Simulation summary

compound, system, functional, remark, E(q) − [E(q+1) + E(q−1)]/2 (positive means charge state q is never stable) [eV]
non-crystalline InGaZnO4 formed by cooling at 270 kelvin per picosecond, "O vacancy holding one H (charge 0; as H on metal; the missing O was bonded to 1 In, 1 Ga and 1 Zn; nearest metals Zn at 1.7 Å, In at 2.1 Å, Ga at 2.5 Å, Zn at 3.2 Å and Zn at 3.5 Å)", DFT-HSE06, not checked against measurements; a learned potential made the glass, 0.95